DFT results

1. CaCu7O12 (Im-3), neutral C interstitial, 40-atom cell: HSE06 hybrid DFT DOS within ~0.4 eV of E_F 0.203 states/eV per atom
2. Ca4MgAg (P4/mmm): rev-vdW-DF2 DOS within ~0.4 eV of E_F 0.887 states/eV per atom